Computed values

hydroxylated monoclinic ZrO2(-111), with 4.5 bridging OH per nm², Ti atom (bonded to 4 N, and to O of the surface) of intact adsorbed Ti(NMe2)4, coverage 0.75 per nm²
functional: r2SCAN+rVV10
remark: a bond of the surface opens
smallest bond length d(Ti–N): 1.94 Å
max. Ti-N bond distance: 2.05 Å
length of the Ti-O bond to the substrate: 2.42 Å
height z (z = 0 at the top heavy atom of the adsorbate-free surface): 1.5 Å